First-principles data

Task: estimate the DFT (r2SCAN) result for the (10-10) surface of LaPdGa (P-62m) (18.6 Å film).
Answer: surface energy 1.1 J/m²

Task: estimate the DFT (r2SCAN) result for a TaNb3Ru4(110) slab (#123) (8.6 Å film).
Answer: surface energy 2.5 J/m²

Task: estimate the DFT (LDA) result for an YbZnPb(10-10) slab (#186) (12.2 Å film) (remark: doubtful: it includes the strain energy of another functional's geometry).
Answer: surface energy 1.3 J/m²

Task: estimate the DFT (LDA) result for the (111) surface of Ti3Te (Pm-3m) (14.1 Å film) (remark: doubtful: it includes the strain energy of another functional's geometry).
Answer: surface energy 1.5 J/m²

Q: What does HSE12 give for an Ag4Cu(100) slab (#129) (5.7 Å film) (remark: doubtful: it includes the strain energy of another functional's geometry)?
A: The surface energy is 1.0 J/m².

Q: What does SevenNet-0 (machine-learned potential) give for a LaCuO3(010) slab (#57) (6.3 Å film)?
A: The surface energy is 0.8 J/m².

Q: What does DFT (r2SCAN) give for a PdNi2Zn3(110) slab (#123) (5.9 Å film)?
A: The surface energy is 1.7 J/m².

Task: estimate the hybrid DFT (HSE06) result for the (010) surface of Ti3Cu2Al4 (C2/m) (8.5 Å film) (remark: doubtful: it includes the strain energy of another functional's geometry).
Answer: surface energy 1.8 J/m²

Task: estimate the hybrid DFT (HSE06) result for a BaCuBSe3(100) slab (#12) (5.1 Å film) (remark: doubtful: it includes the strain energy of another functional's geometry).
Answer: surface energy 0.3 J/m²

Task: estimate the optPBE-vdW result for a BaSrZn2Sn2(11-20) slab (#164) (6.9 Å film) (remark: doubtful: it includes the strain energy of another functional's geometry).
Answer: surface energy 0.8 J/m²

Q: What does rigid-ion Morse (force field) give for a Cr2O3(010) slab (#71) (3.9 Å film) (remark: not the ground state)?
A: The surface energy is 2.7 J/m².

Task: estimate the mBEEF result for a WTiSiC3(11-20) slab (#156) (9.5 Å film) (remark: doubtful: it includes the strain energy of another functional's geometry).
Answer: surface energy 1.8 J/m²

Task: estimate the DFT (r2SCAN) result for a Sc3AuIn2(110) slab (#123) (9.4 Å film).
Answer: surface energy 1.1 J/m²

Q: What does DFT-PBEsol give for a HgPo(10-10) slab (#152) (13.3 Å film)?
A: The surface energy is 0.4 J/m².

Task: estimate the MACE-MPA-0 (machine-learned potential) result for a Ta2Nb(100) slab (#139) (9.8 Å film).
Answer: surface energy 2.4 J/m²

Q: What does PET-OMat-S (machine-learned potential) give for a Pd4As(001) slab (#114) (5.7 Å film)?
A: The surface energy is 1.3 J/m².